Computed values

Crystal, Space group, Functional, Ni(II) ³T2 crystal-field band energy [eV], E(³T_1(F)) of Ni²⁺ [eV], Ni²⁺ ³A_2 → ³T_1(P) transition energy [eV]
MgTeO4, P2/c, NEVPT2, 0.916, 1.62, 3.25